Simulation summary

At the SCAN level, C2SiZr (P6_3mc, #186) (remark: doubtful: it includes the strain energy of another functional's geometry) shows a formation enthalpy of -0.08 eV atom⁻¹.

According to PBEsol+SOC, Ge2MoTi (P-6m2, #187) (under biaxial strain of +0.8% in the (0001) plane) has an average DOS within approximately ±0.2 eV of the Fermi level of 0.642 states/eV per atom and a mean Fermi velocity ⟨vF⟩ of 3.418 10⁵ m/s.